Q: What does LDA give for NbVF<sub>6</sub> (I4/mmm) (remark: doubtful: it includes the strain energy of another functional's geometry)?
A: The formation energy is -3.05 eV/atom.